{"compound": "(1-10)-oriented Gd12YCu3O24 surface", "space_group": "P-1", "method": "r²SCAN", "surface energy [J/m²]": 0.84}
{"compound": "(115)-oriented Zr2Ti5Al13 surface", "space_group": "P4/mmm", "method": "r²SCAN", "surface energy [J/m²]": 1.39}
{"compound": "(110)-oriented CaTaSbO6 surface", "space_group": "Pna21", "method": "r²SCAN", "surface energy [J/m²]": 1.30}
{"compound": "(0001)-oriented Ti9Be4C9 surface", "space_group": "R-3m", "method": "r²SCAN", "surface energy [J/m²]": 2.56}
{"compound": "(101)-oriented La5NiBi2 surface", "space_group": "Pnma", "method": "r²SCAN", "surface energy [J/m²]": 0.77}
{"compound": "LaOs2Ge2", "space_group": "I4/mmm", "system": "(001) surface", "method": "r²SCAN", "surface energy [J/m²]": 1.17}
{"compound": "(221)-oriented L12 Ni3Pd surface", "method": "r²SCAN", "surface energy [J/m²]": 2.00}
{"compound": "(100)-oriented Na4AgAsSe surface", "space_group": "Imma", "method": "r²SCAN", "surface energy [J/m²]": 0.39}
{"compound": "Al2Ge3Se2", "space_group": "R-3m", "system": "(0001) surface", "method": "r²SCAN+rVV10", "surface energy [J/m²]": 0.12}
{"compound": "(001)-oriented Zr5CN4 surface", "space_group": "I4/m", "method": "r²SCAN", "surface energy [J/m²]": 1.62}
{"compound": "RbPaO3", "space_group": "Pm-3m", "system": "(100) surface", "method": "r²SCAN", "surface energy [J/m²]": 0.88}
{"compound": "(10-12)-oriented MgTa2O6 surface", "space_group": "P-31m", "method": "r²SCAN", "surface energy [J/m²]": 0.83}
{"compound": "TiBe3", "space_group": "R-3m", "system": "(0001) surface", "method": "r²SCAN+rVV10", "surface energy [J/m²]": 2.70}
{"compound": "(112)-oriented MgPd2Zn surface", "space_group": "I4/mmm", "method": "r²SCAN", "surface energy [J/m²]": 1.27}
{"compound": "(012)-oriented BiGaO3 surface", "space_group": "Pcca", "method": "r²SCAN", "surface energy [J/m²]": 0.65}
{"compound": "(211)-oriented TaNiPt surface", "space_group": "I4mm", "system": "NM calculation", "method": "r²SCAN", "surface energy [J/m²]": 2.50}
{"compound": "(100)-oriented Zr2Co5AlB2 surface", "space_group": "P4/mbm", "method": "r²SCAN", "surface energy [J/m²]": 2.62}
{"compound": "(021)-oriented Mg3Hf2Ta2N8 surface", "space_group": "C2/m", "method": "r²SCAN", "surface energy [J/m²]": 2.02}
{"compound": "(02-21)-oriented Zr2WRe3 surface", "space_group": "R-3", "method": "r²SCAN", "surface energy [J/m²]": 3.11}
{"compound": "(021)-oriented ThSi surface", "space_group": "Cmcm", "method": "r²SCAN+rVV10", "surface energy [J/m²]": 1.30}
{"compound": "(001)-oriented CuNi40IrTe32 surface", "space_group": "Pm", "method": "r²SCAN", "surface energy [J/m²]": 0.15}
{"compound": "(CO2)(TeF6)", "space_group": "Cmmm", "system": "(101) facet", "method": "r²SCAN+rVV10", "surface energy [J/m²]": 0.12}
{"compound": "TaNbTe2S2", "space_group": "P-3m1", "system": "(0001) surface", "method": "optB86b-vdW", "surface energy [J/m²]": 0.22}
{"compound": "CdInSbTe", "space_group": "R3m", "system": "(01-15) surface", "method": "r²SCAN+rVV10", "remark": "may be polar", "surface energy [J/m²]": 0.60}